| formula | symmetry | system | theory | electron band mass [mₑ] |
|---|---|---|---|---|
| Tl₃AsSe₃ | R3m, No. 160 | ε_biax = +2% in the (101̄0) plane | r2SCAN | 0.41 |